Simulation summary

1. rhombohedral MnVO3 [R-3, no. 148], external pressure of 6 GPa: HSEsol highest spin moment of any atom 3.959 μB
2. rhombohedral Hf7CN6 [R-3m, no. 166], +2% biaxial strain in (0001), no Poisson relaxation: vdW-DF average DOS within approximately ±0.4 eV of the Fermi level 0.297 states/eV per atom
3. vacancy-ordered double perovskite Cs2SnI6, under biaxial strain of +1% in the (110) plane: PBE theoretical minimum vertical band gap 0.274 eV
4. orthorhombic CdMnO2 [Pmmm, no. 47]: PBE lattice parameter along the a axis 3.253 angstrom, lattice constant b 3.289 angstrom, cell parameter along the c axis 4.655 angstrom, crystal density 6.647 g/cm³, average nearest-neighbour interatomic distance 2.313 angstrom
5. hexagonal PbTe [P63/mmc, no. 194]: PBEsol0 theoretical band-gap energy 2.1 eV [experiment: PbTe (cubic, Fm-3m): band gap = 0.31 eV (298 K)]
6. orthorhombic HfWO5 [Pmn21, no. 31], -1% uniaxial deformation along [100]: PBEsol longest center-to-vertex distance in the W coordination polyhedron 2.125 angstrom, mean strain normal to the load axis 0.281 %
7. monoclinic ordered Na0.75Li0.25NiF3 [Pm, no. 6]: PBE+U ΔHf -2.6 eV per atom
8. CoPd5Br2, sheet: HSE06 highest spin moment of any atom 2.586 μB
9. SnSiO4 [Cmmm], +2% biaxial strain in the (001) plane: PBEsol lowest zone-center optical phonon frequency (negative if imaginary) 146.9 cm^-1, average electronic part of the relative permittivity 4.170, polarization-averaged long-wavelength refractive index 2.042
10. orthorhombic ordered Ge0.5Si0.5O2 [Cmmm, no. 65], [010], [100] shear strain component = +3%: PBE lowest zone-center optical phonon frequency (negative if imaginary) 190.5 cm^-1, average electronic part of the relative permittivity 3.947
11. alpha-Al: PBE+D3(BJ) average DOS within approximately ±0.2 eV of the Fermi level 0.391 states/eV per atom, Hill shear modulus 38.34 GPa, Hill Young's modulus EH 100.4 GPa, elastic stiffness coefficient c11 130.2 GPa, elastic stiffness coefficient c12 66.79 GPa, elastic stiffness coefficient c44 43.53 GPa [experiment: shear modulus = 26 GPa (typical value), Young's modulus = 70 GPa (bulk), C11 = 107 GPa (fcc, single crystal), C12 = 62.6 GPa (single crystal, 293 K, ultrasonic), C44 = 28.3 GPa (fcc, single crystal)]
12. monoclinic K2AuF4 [C2/m, no. 12]: PBE average DOS within approximately ±0.2 eV of the Fermi level 0.498 states/eV per atom
13. TaNbGe4 [P2]: PET-MAD-S 1.6 (machine-learned potential) volume per atom 16 Å³ per atom
14. tetragonal ordered Cd0.5Zn0.5S [P-4m2, no. 115], under biaxial strain of +0.75% in the (001) plane: MACE-MPA-0 (machine-learned potential) volume per atom 23 Å³ per atom
15. GeSb2S4, 2D sheet: LDA (remark: doubtful) ionization potential (IP) 5.0 eV
16. bcc Ag: PBEsol lattice parameter along the a axis 3.225 angstrom, crystal density 10.68 g/cm³, average nearest-neighbour interatomic distance 2.793 angstrom [experiment: Ag (phase not stated): density = 10.5 g/cm³ (293 K, cubic)]